Computed values

- HfSiO$_{4}$ in the amorphous state, reaction Si-O + H2O → Si-OH + H-O of one molecule with one Si-O bond, one bond chosen as representative, 1.62 Å long, coordination 4 O at the attacked Si and 2 Si at the leaving O, angle at that O 140°: r2SCAN+rVV10 (remark: a learned potential made the glass; the highest of 2 saddles; rough, as the saddle's unstable mode wasn't resolved) ZPE correction to the TS energy (relative to the gas-phase molecule and the empty glass) 0.11 eV
- a-Al$_{2}$O$_{3}$ slab with 7.2 surface OH per nm², tetrakis(dimethylamido)hafnium adsorbed on a full inhibitor layer of (dimethylamino)trimethylsilane (bound by SiMe3(NMe2) + H* → SiC3H9* + C2H7N; 2.7 per nm²), in-plane cell area 1.11 nm², pressure of the gas 10 Pa: transition-state theory on optB88-vdW//r2SCAN+rVV10 (remark: not checked against measurements; one patch of a glass that a learned potential made; the slab has a lower form; with estimated vibrations) log₁₀ of the equilibrium fractional surface coverage of the undissociated molecule at 250 °C, reactions excluded -5.9
- polar orthorhombic (Pca21) ZrO2 with V on 12.5% of the cation sites and compensating vacancies on 3.12% of the cation sites, stress-free, one quasi-random Zr27V4O64 cell: DFT-HSE06 (remark: not checked against measurements; the polar phase is strongly distorted) a-axis length 5.338 Å, lattice parameter b 5.016 Å, c-axis length 5.087 Å
- CH$_{3}$C(O)CHCHCHCHCH* + O* → CH$_{2}$C(O)CHCHCHCHCH* + OH* on Mo(110): r2SCAN+rVV10//rev-vdW-DF2 (remark: not checked against measurements) surface reaction energy ΔE, each adsorbate in its own cell 0.48 eV
- gaseous GeCl3(OCH2CF3): PBE0-D3(BJ) dipole moment of the molecule, μ 1.64 D, HOMO level -9.40 eV, calculated E$_{gap}$ (HOMO-LUMO) 7.27 eV, E$_{ZPVE}$ 137.6 kJ/mol, standard entropy S° at 298 K 466 J/(mol K), harmonic wavenumber of the strongest infrared band 1195 cm^-1
- amorphous Ga-Zn oxide (Ga:Zn = 1:2), Zn atom (neighbours O at 1.90, 1.95, 2.02 and 2.08 Å; nearest metal Zn at 2.99 Å; 4.97 Å from the defect) at an O vacancy (charge +1; the missing O was bonded to 2 Ga and 2 Zn; nearest metals Ga at 1.7 Å, Zn at 2.4 Å, Zn at 2.7 Å, Ga at 2.9 Å and Zn at 3.3 Å): HSE06 on r2SCAN geometries (remark: not checked against measurements; a learned potential made the glass; it may ionize in a larger cell; the isotropic part lacks core polarization; this form is never the stable one in HSE06) isotropic value of the ⁶⁷Zn hyperfine A tensor 3.8 MHz, smallest-magnitude principal component of the zinc-67 hyperfine interaction 3.6 MHz, intermediate-magnitude principal component of the zinc-67 hyperfine interaction 3.7 MHz, zinc-67 principal hyperfine parameter A of largest magnitude 4.2 MHz
- ordered Ga$_{0.125}$Al$_{0.875}$N (space group No. 8), carbon-on-nitrogen substitution, ordered alloy, 2a site coordinated by 3 Al and 1 Ga at an average distance of 1.91 Å: DD-RSH-CAM (remark: this method missed its lab check on levels) ZPL of the conduction-band-to-defect transition (initial charge state 0) 3.86 eV, lattice relaxation energy for electron capture by the 0 charge state 0.79 eV, average phonon energy for electron capture in charge state 0 75 meV, lower-bound estimate of the Huang–Rhys parameter S for electron trapping in charge state 0 10.5, classical energy barrier to non-radiative electron capture by the defect in charge state 0 2.97 eV, photoluminescence peak energy for radiative recombination of a conduction-band electron with the defect in charge state 0 3.07 eV
- the gas-phase dissociation CuCp(PH3) → CuCp + PH3: ωB97M-V//ωB97X-D3(BJ) (remark: not checked against measurements) BDE at 0 K 1.65 eV
- α-molybdenum disilicide: DFT-PBEsol (remark: not checked against measurements) total EPC strength λ 0.0965, electron–phonon transport coupling parameter λ$_{tr}$ for current along a 0.0900, λ$_{tr}$ along the c axis 0.0935, ω$_{ln}$ (log-averaged phonon frequency) 30.4 meV
- Ni + As system (two neutral atoms in free space), unrestricted formalism, lowest electronic state obtained: scalar-relativistic r2SCAN net number of unpaired electrons at 0.25 Å 1, net number of unpaired electrons at 0.3 Å 1, net number of unpaired electrons at 0.35 Å 3, net number of unpaired electrons at 0.4 Å 3, net number of unpaired electrons at 0.45 Å 3, net number of unpaired electrons at 0.5 Å 3
- reaction ZrI4* + Si* → ZrI3* + SiI* on Si-terminated ZrSi2(021) (axes c < a < b): RPBE//rev-vdW-DF2 (remark: this method puts whole depositions too far uphill) surface reaction energy ΔE, each adsorbate in its own cell -0.36 eV
- the aqueous equilibrium [Cu(H2O)6]²⁺ + C3H3N2⁻ ⇌ [Cu(C3H4N2)(OH)(H2O)3]⁺ + 2 H2O, ligand, in any protonation state: pyrazole: ωB97M-V/SMD//B3LYP-D4 with no outer waters (remark: this method missed its lab check; the method's mean absolute error on like measurements is 8.1 log units) decadic logarithm of the complexation constant at 25 °C 18.5, standard Gibbs free energy change for the reaction at 25 °C -105.6 kJ/mol